With DFT-LDA, we obtain for the neutral oxygen vacancy (site 1 of 3) in O8Ti3W in Immm, No. 71 (supercell size: 36 atoms, reference: pure elements) (remark: doubtful: it includes the strain energy of another functional's geometry) a ΔEf of 5.89 eV.
Calculations on a neutral Sb-on-Sn antisite in Sr3Sn4Sb in I4/mcm (32-atom cell, from the pure elements) with optB88-vdW (remark: doubtful: it includes the strain energy of another functional's geometry) yield a ΔEf of -0.37 eV.
Calculations on the neutral nitrogen vacancy in AsHf4N2Sn in P-6m2, No. 187 (supercell size: 32 atoms, reference: pure elements) with GGA-PBEsol (remark: doubtful) yield a ΔEf of 4.12 eV.
With GGA-PBEsol, we obtain for a neutral Y-on-Sc antisite (site 1 of 4) in YSc4AlN6 in Pm (24-atom cell, from the pure elements) a ΔEf of 1.30 eV.
Calculations on a neutral Co vacancy (11-fold site) in MnCo6P4 in P-6m2 (33-atom cell, from the pure elements) with HSE (remark: doubtful: it includes the strain energy of another functional's geometry) yield a ΔEf of 1.31 eV.
With HSE, we obtain for a neutral mercury-on-selenium antisite (next to 3 Hg and 1 Zn) in CdHg6Se8Zn in P-42m, No. 111 (supercell size: 32 atoms, reference: pure elements) (remark: doubtful: it includes the strain energy of another functional's geometry) a ΔEf of 2.21 eV.
With vdW-DF2, we obtain for the neutral copper vacancy (site 3 of 5) in Cu5RuTi6 in P4mm, No. 99 (supercell size: 48 atoms, reference: pure elements) (remark: doubtful: it includes the strain energy of another functional's geometry) a ΔEf of 0.64 eV.
Calculations on the neutral oxygen vacancy (next to 2 Ga and 2 Mg) in AlGa3Mg2O8 in C2/m, No. 12 (supercell size: 28 atoms, reference: pure elements) with SevenNet-0+D3(BJ) (machine-learned potential) yield a ΔEf of 5.65 eV.
Calculations on a neutral S vacancy (next to 1 Sn and 2 W) in a sheet of SnWMoS6 (27-atom cell, from the pure elements) with r²SCAN yield a ΔEf of 2.34 eV.
With r²SCAN, we obtain for a neutral bismuth-on-silver antisite in Ag2BiF8Sr in P-1, No. 2 (supercell size: 36 atoms, reference: pure elements) a ΔEf of -5.17 eV.
Calculations on the neutral nickel vacancy in MnNi2Pd in P4/mmm, No. 123 (supercell size: 32 atoms, reference: pure elements) with PET-OMat-S (machine-learned potential) yield a ΔEf of 1.38 eV.
Calculations on the neutral magnesium vacancy (next to 6 La, 6 Mg and 2 Sr) in La5Mg6Sr in C2/m, No. 12 (supercell size: 24 atoms, reference: pure elements) with HSE (remark: doubtful: it includes the strain energy of another functional's geometry) yield a ΔEf of 1.18 eV.
With DFT-LDA, we obtain for a neutral Sn interstitial in Ag4GaSn in C2/m (24-atom cell, from the pure elements) (remark: doubtful: it includes the strain energy of another functional's geometry) a ΔEf of 0.59 eV.
Calculations on neutral interstitial hydrogen in Ca2N3Nb in Cmc2_1, No. 36 (supercell size: 36 atoms, reference: pure elements) with r²SCAN+rVV10 (remark: doubtful: it includes the strain energy of another functional's geometry) yield a ΔEf of 1.47 eV.
With r²SCAN, we obtain for a neutral Al-on-Ti antisite in TiAl3 in R-3m (36-atom cell, Ti-rich) a ΔEf of 0.03 eV.
Calculations on the neutral platinum vacancy in IrLa8Pt2Ru in P2/m, No. 10 (supercell size: 24 atoms, reference: pure elements) with HSE (remark: doubtful: it includes the strain energy of another functional's geometry) yield a ΔEf of 2.86 eV.